Computed values

Au on Si's site in zinc-blende SiGe (space group F-43m) (an ordered alloy, charge +1, spin 1, about C1 symmetry) was studied in DD-PBE0 on HSE06 geometries (remark: the ground state is unsure), where its sum of Au atomic spin populations equals 0.29 electrons, its sum of Ge atomic spin populations equals 1.11 electrons and its sum of Si atomic spin populations equals 0.59 electrons.